DFT results

At the r2SCAN+rVV10 level, a 5-atom Pd cluster on Ru(0001), with a quarter layer of O in hcp hollows (2×2) (lowest form found, unreacted with the surface) (remark: this method missed its lab check; a larger cell may hold a lower, longer shape; rests on an intact structure that is metastable against reacting with the surface; the slab's magnetism may be an artefact) shows a binding energy per atom against isolated adatoms (positive if bound) of 0.23 eV, an energy to detach one atom as an isolated adatom of 0.41 eV, a binding energy per atom against free atoms (positive if bound) of 3.92 eV and an energy to split into adsorbed clusters of 3 and 2 atoms of 0.58 eV.